Calculated properties

When OsAl (B2) at Al richness 0.6 is calculated with VASP (PBEsol), the surface share of the most exposed facets is 75.8 %, the avg. workfunction is 3.17 eV and the mean value of the surface stress is -1.53 N/m.

We ran PBE surface energies in the Wulff construction on TiRu (B2) evaluated at 0.02 on the Ru-richness scale and found that its surface share of the most exposed facets is 53.5 %.

We ran our DFT code (PBE, five facets) on PdIn (B2) evaluated at 0.15 on the In-richness scale and found that its surface share of the most exposed facets is 85.9 %.